First-principles data

When the reaction C2H5* → CH3* + CH2* on Al/Cu-terminated θ-CuAl2(101) is calculated with RPBE//rev-vdW-DF2 (remark: not checked against measurements), the reaction energy (each species adsorbed separately) is 0.54 eV.
We ran optB88-vdW//rev-vdW-DF2 on N2H4(ad) → 2 NH2(ad) on Ru(0001) (CH3 precoverage: 5.9 nm⁻²) (1.02 nm² cell) (remark: not checked against measurements) and found that its reaction energy (each species adsorbed separately) is -1.77 eV.
We ran RPBE//r²SCAN+rVV10 on the etch step (*N)(*O)2Si(NH2) + HF(g) → (*N)(*O)SiF(NH2) + *OH (HF breaking the Si-O back bond, with a neighbouring group of the surface as the proton's relay) on amorphous Si2N2O with 1.7 NH2, 3.4 OH and 3.4 NH per nm² (at the Si that starts bonded to O at 1.63, O at 1.64, N at 1.71 and N at 1.72 Å, whose 1.63 Å bond breaks, 1.18 nm² cell) (remark: not checked against measurements; its edge-sharing tetrahedra may be unusually reactive; one patch of a glass that a learned potential made; one site of one small amorphous model; the surface is metastable, as it has a lower form) and found that its reaction energy (from the separated reactants to the product) is 0.14 eV.
When the reaction Rh(CH2CHCHCH2)(Cp)* + O* → Rh(cyclo[CCHCHCHCH])(CH2CHCHCH2)* + OH* on Rh(100) is calculated with rev-vdW-DF2 (remark: this method puts whole depositions too far uphill; an adsorbate's ring lies on the surface, and has nearly left its metal), the reaction energy (each species adsorbed separately) is -0.68 eV.
We ran r²SCAN+rVV10//rev-vdW-DF2 on the surface reaction CH3OH_ads → CH2OH_ads + H_ads on Mo(321) with 6.3 × 10¹⁴ cm⁻² of preadsorbed Br (1.11 nm² cell) (remark: not checked against measurements; the layer rearranges into a higher form than its reference, and a lower one may exist) and found that its reaction energy (each species adsorbed separately) is 0.01 eV.
We ran rev-vdW-DF2 on the reaction NH3* + O* → NH2* + OH* on Sc/Si-terminated ScSi(010) (axes c < a < b) (remark: not checked against measurements) and found that its reaction energy (each species adsorbed separately) is -0.60 eV.
We ran RPBE//rev-vdW-DF2 on the reaction SiF* → F* + Si* on Si-terminated ZrSi2(021) (axes c < a < b) (remark: not checked against measurements) and found that its reaction energy (each species adsorbed separately) is 0.17 eV.
When the reaction Cl* + H* → HCl(g) (recombinative desorption) at neighbouring atoms of two dimers in one row (Si-Cl and Si-H) on H-terminated Si0.25Ge0.75(001)-(2×1) apart from the reaction site, pseudomorphically strained to Si (−3.0%) (2.36 nm² cell) is calculated with HSE06-D3(BJ)//r²SCAN+rVV10 (remark: not checked against measurements; one random arrangement of the alloy), the reaction energy (to the separated products) is 3.23 eV.
We ran optB88-vdW//rev-vdW-DF2 on CH3CHCHC* dissociation to CH2CHCHC* + H* at the (100) surface of iridium (remark: not checked against measurements) and found that its reaction energy (each species adsorbed separately) is -0.15 eV.
We ran r²SCAN+rVV10//rev-vdW-DF2 on the reaction SiH2Cl2* → SiHCl2* + H* on Si-terminated C54-TiSi2(111) precovered with 4.4 CH3CH(CH3)O per nm² (1.36 nm² cell) (remark: not checked against measurements; the surface itself rearranges; the layer rearranges into a lower form than its reference; an adsorbed state may be short-lived; the layer rearranges into a higher form than its reference, and a lower one may exist; the layer has a lower arrangement that the search missed; the search may have missed a lower arrangement of the layer) and found that its reaction energy (each species adsorbed separately) is 0.45 eV.
We ran rev-vdW-DF2 on r²SCAN+rVV10 geometries on the reaction Si-OH + HBr → Si-Br + H2O of one molecule with one Si-OH bond in amorphous SiO2 (OH/Si = 1/6, modeled as Si36O75H6) (at one 1.62 Å bond picked for a low transition state, with the attacked Si bonded to 4 O, and the leaving O to 1 H and 1 Si at an angle of 124° to the bond) (remark: the same calculation in r2SCAN+rVV10 missed its lab check on reaction energies; the glass is a bond-switching model) and found that its reaction energy (from the free gas and the empty glass, with the by-product removed to the gas, negative if favourable) is 0.15 eV.
We ran optB88-vdW//rev-vdW-DF2 on the reaction CoCl2* + H* → CoCl* + HCl* on Al/Co-terminated CoAl(110) precovered with 6.6 H per nm² (0.91 nm² cell) (remark: this method puts whole depositions too far uphill) and found that its reaction energy (each species adsorbed separately) is 1.11 eV.
When the reaction H2O* + Cl* → HCl* + OH* on Al-terminated Ni2Al3(10-11) is calculated with RPBE//rev-vdW-DF2 (remark: not checked against measurements), the reaction energy (each species adsorbed separately) is 0.67 eV.
When the elementary step AlClF2* + * → AlClF* + F* on NiAl(100) with Al termination is calculated with rev-vdW-DF2 (remark: this method puts whole depositions too far uphill), the reaction energy (each species adsorbed separately) is 0.10 eV.
We ran r²SCAN+rVV10//rev-vdW-DF2 on CFO* dissociation to CF* + O* at the (111) surface of platinum (remark: not checked against measurements) and found that its reaction energy (each species adsorbed separately) is 0.21 eV.
When cyclo[CCHCHCHCH]* + * → cyclo[CCCHCHCH]* + H* on HfN(100) (Hf/N-terminated) is calculated with optB88-vdW//rev-vdW-DF2 (remark: not checked against measurements), the reaction energy (each species adsorbed separately) is 0.59 eV.